Rb2GdLuO4 (P2/m, no. 10), (1 1 1) slab by r2SCAN+rVV10 → surface energy 0.72 J m-2
Zn2(NH2)F3 (C2, no. 5), (1 0 0) slab by r²SCAN → surface energy 0.33 J m-2
Cu16Mg7PtSi8Se24S8 (Cm, no. 8), (0 1 0) slab by r²SCAN → surface energy 0.57 J m-2
Ba3SiO4 (I4/mcm, no. 140), (1 1 2) slab by r²SCAN → surface energy 0.25 J m-2
SrCoGe2 (Cmcm), (130) surface by r²SCAN (remark: perhaps lowered by a distortion) → surface energy 0.93 J m-2
Cu4Ti3O8 (R-3m, no. 166), (11-23) slab by r²SCAN → surface energy 0.99 J m-2
Li3LaN2 (Pmc21, no. 26), (0 0 1) slab by r²SCAN (remark: may be polar) → surface energy 0.96 J m-2
La5Bi3 (P63/mcm, no. 193), (10-10) slab by r2SCAN+rVV10 → surface energy 0.90 J m-2
BiAsO3 (P212121, no. 19), (0 0 1) slab by r²SCAN → surface energy 0.37 J m-2
CuAgAl (P2/m, no. 10), (1 0 2) slab by r²SCAN → surface energy 0.89 J m-2
Cs2GaAlTe4 (C2, no. 5), (1 1 0) slab by r²SCAN → surface energy 0.10 J m-2
spinel magnesium indium oxide, (1 0 0) slab by r²SCAN → surface energy 1.24 J m-2
Tl(OH)F2·H2O (Cm), (11-1) surface by r2SCAN+rVV10 → surface energy 0.52 J m-2
Lu2InSi2 (P4/mbm, no. 127), (1 0 0) slab by r²SCAN → surface energy 1.03 J m-2
Zn2AlSiPSe4 (C222), (001) surface by r²SCAN → surface energy 0.63 J m-2
AcSCl (F-43m, no. 216), (3 3 1) slab by r2SCAN+rVV10 → surface energy 0.61 J m-2
Sc3In(AsO4)4 (P-4m2), (210) surface by r²SCAN → surface energy 0.89 J m-2
A15 Mo3Ge, (1 1 1) slab by r²SCAN → surface energy 2.76 J m-2
MnAg3In2 (Pm, no. 6), (1 0 -1) slab by GGA-PBEsol → surface energy 0.95 J m-2
Ge3Sb4O12 (I-43d, no. 220), (3 3 2) slab by r²SCAN (remark: perhaps lowered by a distortion) → surface energy 0.90 J m-2
Cs6CaGe8 (Pa-3, no. 205), (1 0 0) slab by r²SCAN → surface energy 0.21 J m-2
Tl3VO4 (P63), (10-10) surface by r2SCAN+rVV10 → surface energy 0.26 J m-2
MnFeCo2 (P4/mmm), (001) surface by r²SCAN → surface energy 2.65 J m-2
Ir3B (P63/mmc), (10-10) surface by r²SCAN → surface energy 2.18 J m-2